DFT results

| Crystal | Functional | Remark | Energy change on moving the defect from bulk MoSi2 to the boundary (negative if energetically favourable) [eV] |
|---|---|---|---|
| diffusion of the Si vacancy along the (103)[010] symmetric tilt grain boundary in C11b MoSi2 | RPBE | not checked against measurements | -1.36 |